First-principles data

When the reaction Mo(CO)6 → Mo(CO)5* + CO at a full inhibitor layer of hexafluoroacetylacetone (enol) (bound by Hhfac + NH2* → C5HO2F6* + NH3; 1.7 per nm²) on amorphous Si₃N₄ film surface with NH₂ and NH site densities of 4.3 and 4.3 nm⁻², respectively (1.16 nm² supercell) is calculated with r²SCAN+rVV10 (remark: one patch of a glass that a learned potential made; the slab has a lower form), the length of the reacting Mo–N bond in the transition-state structure is 2.85 angstrom and the length of the reacting Mo–C bond in the transition-state structure is 2.94 angstrom.